First-principles data

GGA-PBE gives BiGaInAg9 [P3m1, no. 156] a volumetric mass density of 9.778 g/cm^3, a ⟨dNN⟩ of 2.929 Å, a lattice constant a of 6.025 Å, a lattice parameter c of 7.371 Å and a mean distance between the gallium site and the 12 closest atoms of 2.971 Å.
GGA-PBE predicts that ZrSn2GeSi2N8 [Pm] (-1.5% uniaxial strain along [001]) has an energy difference ΔE with respect to the unstrained lattice of 1.009 meV per atom and a uniaxial tensile stress (negative in compression) of -1.358 GPa.
HSE06@PBE gives AlGaInAs3 [Cm, no. 8] (uniaxial strain ∥ [001]: +0.5%) a calculated VBM–CBM gap of 1.3 eV.
GGA-PBE gives CdMgS2 [R-3m, no. 166] (-1.5% (0001) biaxial strain) a strain along the (0001) plane normal of 1.095 %.
PET-OMAD-S+D3(BJ) (machine-learned potential) predicts that Al2PSb [P3m1, no. 156] (uniaxial strain ∥ [11-20]: -0.5%) has an energy difference ΔE with respect to the unstrained lattice of 0.148 meV per atom and a uniaxial tensile stress (negative in compression) of -0.409 GPa.
HSE06@PBE gives SnGe5Si10 [P1, no. 1] a calculated VBM–CBM gap of 1.0 eV.
GGA-PBEsol predicts that Ca4PSbO [I4mm] (-0.8% biaxial strain in the (001) plane) has a mean atomic volume of 23 Å³/atom.
PBEsol+D3(BJ) predicts that diamond (C) (+1% (001) biaxial strain) has an energy difference ΔE with respect to the unstrained lattice of 3.682 meV per atom and an avg. in-plane stress (+ = tension) of 11.45 GPa.